DFT results

## ordered CoGe0.25Si0.75 [Pm, No. 6]
PET-OMat-S (machine-learned potential) results
lowest optical-branch frequency at the BZ center (negative for an imaginary mode): 146.3 cm^-1

## P, 2D form, -0.8% uniaxial strain along the shortest lattice vector
GGA-PBEsol results
lowest optical-branch frequency at the BZ center (negative for an imaginary mode): 115.1 cm^-1

## Ge9Si [R3m]
DFT-LDA results
lowest optical-branch frequency at the BZ center (negative for an imaginary mode): 48.50 cm^-1

## ordered Mg0.25Cd0.5Zn0.25O [P3m1, No. 156]
SevenNet-0 (machine-learned potential) results
lowest optical-branch frequency at the BZ center (negative for an imaginary mode): 39.45 cm^-1

## ordered Ge0.25Si0.75 [R3m, No. 160], +4.5% (0001) biaxial strain, out-of-plane dimension fixed
GFN1-xTB (tight binding) results
lowest optical-branch frequency at the BZ center (negative for an imaginary mode): 83.33 cm^-1

## RhCuAl2 [P4/mmm, No. 123]
GGA-PBE results
lowest optical-branch frequency at the BZ center (negative for an imaginary mode): 125.4 cm^-1

## Mo3InTe3 [P63/m], +2% uniaxial strain along [11-20], other dimensions held
GGA-PBE results
lowest optical-branch frequency at the BZ center (negative for an imaginary mode): 23.98 cm^-1

## IrNiGe [P6_3/mmc, No. 194]
PET-OMat-S (machine-learned potential) results
lowest optical-branch frequency at the BZ center (negative for an imaginary mode): 30.20 cm^-1

## hcp Fe [P63/mmc]
r2SCAN+rVV10 results
lowest optical-branch frequency at the BZ center (negative for an imaginary mode): 245.3 cm^-1

## 2H-SiC [P63mc], +1.5% biaxial strain in the (0001) plane, other dimensions held
non-SCC DFTB (tight binding) results
lowest optical-branch frequency at the BZ center (negative for an imaginary mode): 267.7 cm^-1

## ordered VS1.75Se0.25 [R3m, No. 160]
SevenNet-l3i5 (machine-learned potential) results
lowest optical-branch frequency at the BZ center (negative for an imaginary mode): 41.33 cm^-1

## NbCoCu [Imma, No. 74]
PET-OMat-S (machine-learned potential) results
lowest optical-branch frequency at the BZ center (negative for an imaginary mode): -31.01 cm^-1